Calculated properties

orthorhombic CaY2H4O2 [Imm2, no. 44]
functional: r2SCAN, averaged at 300 K
avg. m_h*: 0.84 m0